DFT results

Formula & Space group & System & Functional & Remark & Result \\
\hline
CaFeCoP₂ & I-4m2 & - & rMS-RPBEl & doubtful: it relaxed to a cell whose proportions differ from the given one's by over 8% & heat of formation -0.76 eV atom⁻¹ \\
ScInGaN₃ & P3m1 & 12 GPa & DFT-PBEsol & - & lowest zone-centre optic mode frequency (negative when imaginary) 128.0 cm⁻¹; κl,avg (300 K) 11.83 W m-1 K-1; lattice thermal conductivity perpendicular to the c axis at 300 K 12.05 W m-1 K-1; lattice thermal conductivity κL along c at 300 K 11.38 W m-1 K-1; directionally averaged lattice thermal conductivity at 300 K without isotope scattering 11.88 W m-1 K-1 \\
ScInCdAl & Pmmm & - & DFT (LDA) & doubtful: it includes the strain energy of another functional's geometry & heat of formation -0.39 eV atom⁻¹ \\
Ta₄C₂PS & P-6m2 & - & DFT-r2SCAN & - & electron-phonon resistivity at 300 K 34.9 μΩ·cm \\
CrB-type ScSi & - & [010] axis strained uniaxially by -3% & GAM & - & electronic density of states near the Fermi level (within about 0.2 eV) 0.466 states/eV per atom; average electron speed at the Fermi level 4.922 10⁵ m/s; strain energy Es 15.23 meV/atom; uniaxial stress (tension positive) -9.676 GPa \\
RbReCl₆ & R-3 & -1% equibiaxial strain in (10-10) & PBEsol+SOC & - & calculated electronic band gap 0.00 eV \\
TaNb2Al & P4/mmm & - & DFT-HSE06 & without LO-TO splitting & highest-frequency Γ mode without LO–TO splitting 308 cm⁻¹ \\
MgLi₂SnTe₄ & I-4 & - & DFT-r2SCAN & - & heat of formation -0.80 eV atom⁻¹ \\
Mg₃GaO & Pm-3m & - & DFT-HSE06 & without LO-TO splitting & highest-frequency Γ mode without LO–TO splitting 376 cm⁻¹ \\
AuAg4In & P3m1 & - & OFR2 & doubtful & electronic density of states near the Fermi level (within about 0.2 eV) 0.261 states/eV per atom \\
Rb₂Na₂TiSe₄ & C222 & - & BEEF-vdW & doubtful & average electron effective mass 2.13 mₑ \\
BeZnSn2N4 & I-4 & - & DFT (LDA) & - & calculated electronic band gap 0.59 eV \\
AlTaW₄ & Cmmm & - & DFT-PBEsol & - & lowest zone-centre optic mode frequency (negative when imaginary) 112.3 cm⁻¹ \\
gamma''-NbNi₃ & - & under uniaxial strain of +1% in the [110] direction, other dimensions fixed & PET-OMat-S (machine-learned potential) & - & strain energy Es 1.273 meV/atom; uniaxial stress (tension positive) 3.256 GPa \\
Mg₂V₂O₇ & C2/m & -1.5% equibiaxial strain in (100) & DFT-PBEsol & - & calculated electronic band gap 2.61 eV \\
K₂HfI₆ & R-3 & - & rVV10 & - & heat of formation -1.52 eV atom⁻¹ \\